Simulation summary

With HSE06 ΔSCF on r2SCAN+rVV10 geometries, we obtain for an N atom (in N2O; bonded to N and O) of reacted N2O (turned into CH3N2O (with CH3 from the slab, on Si)) on α-cristobalite SiO2(101) with 2.4 OSiMe3 and 2.4 OH per nm² (coverage 0.61 per nm²) (remark: not checked against measurements; one of several forms of this termination; other products may be lower) a core-level N 1s binding-energy shift (relative to N bonded to N and O in gaseous N2O) of -5.84 eV.